First-principles data

binary-encounter-Bethe (BEB) theory on Hartree-Fock orbitals with an ωB97M-V threshold run on gaseous Al(AsH3), name: (arsine)aluminium (remark: not checked against measurements) finished: maximum total ionisation cross section by electron impact = 11.0 Å², electron ionization (EI) cross-section peak energy = 44 eV
rev-vdW-DF2 on r2SCAN+rVV10 geometries run on amorphous La2Si2O7, reaction La-O + HF → La-F + H-O of one molecule with one La-O bond, mean over 3 typical bonds (remark: the same calculation in r2SCAN+rVV10 missed its lab check on reaction energies; a learned potential made the glass; the search is unsure in glasses with a metal; many such bonds gave no path) finished: reaction energy ΔE referenced to the isolated molecule and the bare glass, negative if favorable = -0.54 eV
PBEsol run on Ca and Ti co-doped wurtzite GaN (16.7% and 16.7% of cation sites, respectively), (0001) film, 0% epitaxial strain, one Ga₃₂Ca₈Ti₈N₄₈ SQS supercell, single-domain state (remark: not checked against measurements) finished: piezoelectric stress coefficient e33 = 1.15 C/m2, piezoelectric stress coefficient e31 = -0.47 C/m2, piezoelectric stress coefficient e15 = -0.27 C/m2, e31,eff of a substrate-clamped thin film = -1.00 C/m2
r2SCAN+rVV10 run on isolated Sc atom on a suspended pristine 1T-TiS₂ monolayer, adsorption configuration, supercell of 48 atoms excluding the adatom finished: work function of the atom-bearing side = 4.54 eV